Computed values

Formula	Case	Method	Remark	¹¹⁵In quadrupole coupling C_Q (eQV_zz/h) [MHz]
amorphous InGaZnO4 of low density (5.53 g/cm³)	In atom (bonded to 5 O at 2.09 to 2.19 Å), defect-free, quenched sample 3	LAK on r2SCAN geometries	such values missed their lab check, which had only other elements; a learned potential made the glass	-137